First-principles data

[DFT (r2SCAN)] Li3PO4 (#218): shear modulus of elasticity = 47 GPa, Young's modulus = 116 GPa
[DFT (r2SCAN)] ZnLiAs (#129): shear modulus of elasticity = 18 GPa, Young's modulus = 49 GPa
[r2SCAN+rVV10] AlAg2IO6 (#225): shear modulus of elasticity = 84 GPa, Young's modulus = 219 GPa
[DFT (r2SCAN)] PdFe3Ba2As4 (#72): shear modulus of elasticity = 31 GPa, Young's modulus = 79 GPa
[DFT (r2SCAN)] Pr3Lu3CrSbTe (P-6): shear modulus of elasticity = 35 GPa, Young's modulus = 86 GPa
[DFT (r2SCAN)] Mo4Be3ZnN8 (#6): shear modulus of elasticity = 149 GPa, Young's modulus = 380 GPa
[DFT (r2SCAN)] CoNi4Cu (Pmmm): shear modulus of elasticity = 89 GPa, Young's modulus = 234 GPa
[DFT (r2SCAN)] Cr2TiZrGe2 (#129): shear modulus of elasticity = 79 GPa, Young's modulus = 193 GPa